Simulation summary

ordered Sr₀.₅Ca₀.₅O [R3̄m] was studied in MACE-MPA-0 (machine-learned potential), where its c44 equals 62.66 GPa, its ν_VRH equals 0.226, its longitudinal sound speed in the polycrystalline material equals 6.460 km/s, its speed of sound (shear waves, polycrystal) equals 3.843 km/s and its Debye temperature derived from elastic moduli equals 504.7 K.